Formula & Symmetry & Functional & min. optical phonon freq. (Γ point) [cm-1] & Maximum phonon frequency ω$_{max}$ at the Gamma point (no NAC) [cm-1] \\
\hline
Ca3YTiNb3O12 & Pc & DFT-r2SCAN & 92 & 575 \\